Calculated properties

According to MACE-MPA-0 (machine-learned potential), O6Pb2SnZr [Cm] has a heat of formation of -2.07 eV per atom.
According to PBE+D3(BJ), GeSSe [P3m1] has a heat of formation of -0.23 eV per atom.
According to SCAN, AsAu2O8P [C2] (remark: doubtful: it includes the strain energy of another functional's geometry) has a heat of formation of -1.18 eV per atom.
At the GGA-PBEsol level, AgAlTe2O8 [P2/c] shows a heat of formation of -1.29 eV per atom.
According to SevenNet-l3i5 (machine-learned potential), ordered AgBiSe1.75S0.25 [R3m] has a heat of formation of -0.26 eV per atom.
At the GGA-PBEsol level, ordered Ba0.5Sr0.5TiO3 [Fm-3m] (remark: doubtful: it includes the strain energy of another functional's geometry) shows a heat of formation of -3.22 eV per atom.
At the r2SCAN meta-GGA level, CoNi3Ge8 [P4/mmm] (remark: doubtful: it includes the strain energy of another functional's geometry) shows a heat of formation of -0.10 eV per atom.
At the PET-OMat-S (machine-learned potential) level, Bi2CrMn [P-3m1] shows a heat of formation of 0.30 eV per atom.
According to DFT-LDA, ordered PbS0.25Se0.375Te0.375 [Pm] (remark: doubtful: it includes the strain energy of another functional's geometry) has a heat of formation of -0.28 eV per atom.
At the GGA-PBE level, NbMoN2 [P-3m1] shows a heat of formation of -0.74 eV per atom.
At the GGA-PBEsol level, Mo3Ni [Pm-3m] shows a heat of formation of 0.10 eV per atom.
At the SCAN level, As2Rb2Sn [Ibam] (remark: doubtful: it includes the strain energy of another functional's geometry) shows a heat of formation of -0.51 eV per atom.